DFT results

r²SCAN+rVV10 with HSE06 band edges gives Pm-3m ScAl3(100) on Pnma PbBr2(001) (remark: this method failed a lab check: a barrier's change between two metals on one substrate) a p-type Schottky barrier of 3.03 eV.
r²SCAN with HSE06 band edges gives largely disordered La3Zr on amorphous HfSiO4 (remark: a learned potential made the glass; doubtful) a p-type Schottky barrier of 4.996 eV.
r²SCAN with HSE06 band edges gives W3Rh on amorphous HfO2 (remark: a learned potential made the glass; doubtful) a p-type Schottky barrier of 3.941 eV.
r²SCAN with HSE06 band edges predicts that HfO2 covered by Al3Os (remark: a learned potential made the glass; doubtful) has a p-type Schottky barrier of 4.329 eV.